First-principles data

HISS predicts that oxygen at an interstitial site near the junction of orthorhombic-phase Hf0.5Zr0.5O2(100) and amorphous Al2O3 (4.7 Å into the orthorhombic Hf0.5Zr0.5O2 from interface 2, bonded to 1 Hf + 2 Zr at charge 0, bonded to 2 Hf + 2 Zr at charge -2) (remark: one site in one model; shallow levels aren't counted; the defect moves or rebonds away from this site; its depth differs with its charge) has a stable charge with the Fermi level at the VBM of orthorhombic Hf0.5Zr0.5O2 of 0.00 e and a stable charge with the Fermi level at the CBM of orthorhombic Hf0.5Zr0.5O2 of -2 e.